Calculated properties

Q: What does r2SCAN+rVV10 give for the (1-11) surface of Sr8P5F (P1) (remark: may be polar)?
A: The surface energy is 0.79 J/m2.

Q: What does r²SCAN give for a (10-11) slab of rhombohedral Hf2AuAl3 (R-3m)?
A: The surface energy is 1.79 J/m2.

Task: estimate the r²SCAN result for a (10-1) slab of triclinic YBi15O24 (P1).
Answer: surface energy 0.23 J/m2

Task: estimate the r²SCAN result for a (211) slab of tetragonal Hf2Ge (I4/mcm).
Answer: surface energy 2.07 J/m2

Q: What does r²SCAN give for the (150) surface of LuNiGa4 (Cmcm) (no spin)?
A: The surface energy is 1.22 J/m2.

Q: What does r²SCAN give for a (201) slab of cubic SrPtSi (P213)?
A: The surface energy is 1.16 J/m2.

Task: estimate the r²SCAN result for a (130) slab of orthorhombic CsNdZnTe3 (Cmcm).
Answer: surface energy 0.25 J/m2

Q: What does r²SCAN give for a (110) slab of orthorhombic Ba8Zn15SnO24 (Fmm2) (remark: perhaps lowered by a distortion)?
A: The surface energy is 1.00 J/m2.